With rSCAN, we obtain for Al₃P₂Sb (space group P3m1, no. 156) (remark: doubtful: it includes the strain energy of another functional's geometry) an energy of formation of -0.53 eV per atom.